First-principles data

1. diamond cubic Si, substitutional Ag atom, charge -1, spin 1, about C3v symmetry, nucleus: Ag with 4 Si at 2.41 to 2.46 Å, part of the defect and with the most spin: DFT-HSE06 (remark: transition-metal guests' couplings missed their lab check; the ground state is unsure; the orbital term is left out, and may be large) axial component b of the ¹⁰⁷Ag hyperfine tensor (A∥ = A_iso + 2b) 8.80 MHz